{"compound": "cadmium diarsenide (CdAs2)", "space_group": "I4_122", "system": "(411) surface", "method": "r2SCAN", "surface energy [J/m2]": 0.55}
{"compound": "aluminum tantalate (AlTaO4)", "space_group": "C2/m", "system": "(40-1) surface", "method": "r2SCAN+rVV10", "surface energy [J/m2]": 1.14}
{"compound": "YFeAl2(041)", "space_group": "Cmcm", "method": "r2SCAN", "surface energy [J/m2]": 1.43}
{"compound": "SiSF2(011)", "space_group": "Amm2", "method": "r2SCAN+rVV10", "surface energy [J/m2]": 0.15}
{"compound": "Tl7Pb15Bi5O", "space_group": "R3m", "system": "(10-14) surface", "method": "r2SCAN+rVV10", "surface energy [J/m2]": 0.49}
{"compound": "HgAl2S4(100)", "space_group": "I-4", "method": "r2SCAN", "surface energy [J/m2]": 0.54}
{"compound": "Zr4W5Mo3", "space_group": "R-3m", "system": "(01-15) surface", "method": "r2SCAN", "surface energy [J/m2]": 3.10}
{"compound": "Ba2LuBO2N2", "space_group": "C2/m", "system": "(111) surface", "method": "r2SCAN", "remark": "may be polar", "surface energy [J/m2]": 0.90}